Cd15 Pt1 (P-6m2) by optPBE-vdW -> computed electronic band gap 0.0 eV